Calculated properties

Sc2ZrTiCu8 (space group I4/mmm), on the lattice of Sc2ZrTiAg8
functional: r²SCAN
avg. NN distance rNN: 2.833 Å
avg. NN distance at the Cu site (10 neighbors): 2.900 Å